First-principles data

1. AsGa4N3 (010) surface (Cm, No. 8), 8.4 Å thick: hybrid DFT (HSE06) ionization energy 5.42 eV
2. O3PdSr2 (001) surface (Immm, No. 71), 12.7 Å thick: HSE06@PBE ionization energy 4.09 eV
3. Pb7S5Se2 (100) surface (P-1, No. 2), 8.2 Å thick: HISS ionization energy 5.30 eV
4. HgSe6Sn5 (010) surface (C2/m, No. 12), 12.5 Å thick: DFT (PBEsol) ionization energy 4.43 eV